{"compound": "the aqueous cleavage of the V-O bond of VO(OH)2-OVO(OH)2 (a cluster model of V2O5) by H3PO4", "system": "3 further explicit waters, etchant at 1 mol/L, a path on which the metal first binds the new group", "method": "LC-ωPBE-D3(BJ)/SMD//B3LYP-D4", "remark": "this method missed its lab check; in ωB97M-V/SMD it lies below a neighboring minimum, so is no barrier from that side; includes the metal's uptake of water; the metal may hold too few waters; forms with a further bridge, which can be much lower, were left out", "ΔG of TS2 vs. separated reactants (H transfer, 25 °C) [kJ/mol]": 28.2}
{"compound": "one zinc atom on free-standing monolayer 1H-TaS2 with oxygen in place of one sulfur of the upper face", "system": "deposited from above, final relaxed position", "method": "rev-vdW-DF2", "Q_B(Zn) [e]": 0.88, "Hirshfeld moment on Zn [μB]": 0.00, "total magnetisation [μB]": 0, "minimum Zn–O distance [Å]": 2.01, "minimum Zn–S distance [Å]": 2.36, "minimum Zn–Ta distance [Å]": 3.15}
{"compound": "bare (110) face of RuAl", "system": "surface Ru atom (bonded to 6 Al and 4 Ru, and to O of the adsorbate; level with the adsorbate-free surface's top heavy atom) beside intact adsorbed HCOOH, 1.00 nm⁻² coverage", "method": "r2SCAN ΔSCF on r2SCAN+rVV10 geometries", "remark": "its lab check passed, but had no case like this; at best metastable, as a reacted form is lower", "E_B(Ru 3d5/2) − E_B(substrate Ru 3d5/2) [eV]": -0.01, "Ru 3d5/2 XPS shift due to initial-state effects, measured from the substrate's own peak [eV]": 0.12, "final-state (screening) contribution to the Ru 3d5/2 binding energy shift from the substrate line [eV]": -0.13}
{"compound": "monoclinic Hf0.5Zr0.5O2, space group P21/c, with C substituted on 6.25% of the cation sublattice", "system": "σ = 0, single SQS configuration, Hf15Zr15C2O64", "method": "r2SCAN+rVV10", "remark": "not checked against measurements", "smallest pseudocubic lattice constant [Å]": 5.146, "intermediate-length cell edge in the pseudocubic setting [Å]": 5.157, "longest pseudocubic lattice constant [Å]": 5.311}
{"compound": "h-BN", "system": "lithium interstitial defect (Li_i)", "method": "r2SCAN+rVV10", "remark": "a lower state may be missing", "number of unpaired electrons in the +1 charge state": 0.0, "number of unpaired electrons in the 0 charge state": 1}
{"compound": "mono-H-terminated Si(100)-(2×1) (one H bonded to each dimer atom)", "system": "etch step (*Si)2(*SiH)SiH + H2O(g) → (*Si)2SiH(OH) + *SiH2 (H2O breaking the Si-Si dimer bond), cell area 1.18 nm²", "method": "HSE06-D3(BJ)//r2SCAN+rVV10", "remark": "r2SCAN+rVV10 missed its lab check on barriers", "ΔE‡ relative to the adsorbed state [eV]": 1.34, "E_TS − E_separated reactants [eV]": 1.12, "reverse activation energy [eV]": 1.79, "effective barrier, defined as the largest rise from any state to a later state [eV]": 1.34}
{"compound": "In2O3 in non-crystalline form", "system": "reaction In-O + H2O → In-OH + H-O of one molecule with one In-O bond, attack at the In of one InO5 unit, on a typical 2.15 Å bond whose leaving O is shared by 4 In at 96°, 102° and 110° to it", "method": "r2SCAN+rVV10", "remark": "this method missed its lab check on reaction energies; a learned potential made the glass; other bonds change too; the search is unsure in glasses with a metal; the molecule falls apart with no barrier; the attacked bond doesn't fully break; counted from a lower form of the glass", "ΔE_r with respect to the isolated gas molecule and the empty glass host (exothermic if < 0) [eV]": 0.53}
{"compound": "gas-phase protolysis Al(N(CH3)2)3 + HCl → Al(N(CH3)2)2Cl + HN(CH3)2", "method": "ωB97X-D3(BJ)", "reaction entropy ΔS_r (298 K, 1 bar) [J/(mol K)]": 39.9, "ΔZPE of reaction [kJ/mol]": 13.8}
{"compound": "bare Ru(0001)", "system": "RuO4 adsorbed on a full inhibitor layer of trimethylamine (bound by NMe3 → C3H8N* + ½ H2; 3.2 per nm²), less one molecule per cell,, 1.57 nm² cell, gas at 10 Pa", "method": "transition-state theory on r2SCAN+rVV10", "remark": "not checked against measurements; with estimated vibrations", "log10 of the equilibrium fractional coverage by the intact molecule at 250 °C, ignoring reactions": 0.0}
{"compound": "monoclinic HfO2", "system": "complex formed by oxygen-site carbon and a hydrogen interstitial defect (C_O–H_i), charge state -1, 4-fold coordinated O site, C1 symmetry", "method": "RPBE at r2SCAN's lattice", "bond length r(C–H) in the defect centre [Å]": 1.113}
{"compound": "hexagonal La2O3", "space_group": "P-3m1", "system": "lanthanum-site hafnium (Hf_La), energetically preferred configuration in each charge state", "method": "HSE", "remark": "not checked against measurements", "thermodynamic transition level ε(+1/-1) relative to the valence band maximum at a hydrostatic volumetric strain of -1.5% [eV]": 4.898, "thermodynamic transition level ε(+1/-1) relative to the valence band maximum at a hydrostatic volumetric strain of +1.5% [eV]": 4.900, "thermodynamic transition level ε(+1/-1) relative to the valence band maximum under -2% biaxial strain in the (001) plane [eV]": 5.000, "thermodynamic transition level ε(+1/-1) relative to the valence band maximum under +2% biaxial strain in the (001) plane [eV]": 4.701, "CTL (+1/-1) from the valence band edge at -1% strain, [100] uniaxial loading, most favourable orientation [eV]": 4.867, "CTL (+1/-1) from the valence band edge at +1% strain, [100] uniaxial loading, most favourable orientation [eV]": 4.848}
{"compound": "amorphous InGaZnO4 of low density (5.24 g/cm³)", "system": "In atom (bonded to 6 O; 3.40 Å from the defect) at an O vacancy holding two H (charge 0; as two H on metals; the missing O was bonded to 1 In, 1 Ga and 1 Zn; nearest metals Ga at 1.7 Å, Zn at 1.8 Å, In at 2.7 Å, Zn at 2.8 Å and In at 3.5 Å)", "method": "HSE06 on r2SCAN geometries", "remark": "such values missed their lab check, which had only other elements; a learned potential made the glass", "C_Q(¹¹⁵In) [MHz]": 211}
{"compound": "reaction 1/2 IrSi(s) + Ir(EtCp)(cod)(g) → 1/2 Ir3Si(s) + 39/4 C(s) + 21/4 CH4(g)", "system": "cod: 1,5-cyclooctadiene", "method": "optB88-vdW//rev-vdW-DF2", "remark": "this method missed its lab check, putting depositions too far uphill", "ZPE-uncorrected reaction energy (electronic energies only) [eV]": -6.01, "reaction free energy ΔG(T = 200 °C, p_i = 1 bar for each gas) [eV]": -9.06, "reaction free energy ΔG(T = 300 °C, p_i = 1 bar for each gas) [eV]": -9.62, "reaction free energy ΔG(T = 400 °C, p_i = 1 bar for each gas) [eV]": -10.17}
{"compound": "SiO2(101) (α-cristobalite, single SiOH: 4.9 nm⁻²)", "system": "Hf atom (in C2H7HfO2S; bonded to 2 O and S, and to 2 O of the surface) of the adsorbed product of the step O-Hf(OMe)3* + H2S → O-Hf(OMe)2(SH)* + MeOH (earlier: Hf(OMe)4 monomer binds at O-H and loses OMe as MeOH), 0.61 nm⁻² coverage", "method": "r2SCAN on r2SCAN+rVV10 geometries", "remark": "the product may have lower forms", "Bader charge on Hf in the ground state [e]": 2.51, "q_Bader(Hf) with the core hole (hole charge included) [e]": 2.60, "adsorbate's uptake of Bader electrons in response to core ionisation (overstates the charge transfer)": 0.26}
{"compound": "fcc Ba", "system": "relaxed using the r2SCAN functional", "method": "PBEsol + Boltzmann transport with a constant relaxation time", "remark": "the same calculation in r2SCAN missed its lab check on Hall coefficients for a constant mean free path; the lattice has imaginary phonons at 295 K in one or more functionals", "ordinary low-field Hall coefficient R_H at 295 K (negative for electrons) [×10⁻¹⁰ m³/C]": 26.8}
{"compound": "gas-phase dissociative electron attachment e⁻ + n-C5H12 → CH3CHCH2CH2CH3 + H⁻", "system": "parent molecule: pentane", "method": "r2SCAN-D4//ωB97X-D3(BJ)", "remark": "not checked against measurements", "0 K thermochemical limit for the reaction [eV]": 3.24}